First-principles data

AgSrTeBr (P4/nmm) / HSE06 / lattice constant a 4.812 Å / lattice constant c 9.949 Å / density 5.809 g/cm³ / mean distance to the nearest neighbour 3.011 Å / mean distance from Te to its 4 nearest neighbours 2.932 Å
C11b AlCr2 (I4/mmm), Ta_Cr center, sublattice concentration 1/18 / PBEsol / substitution energy 0.76 eV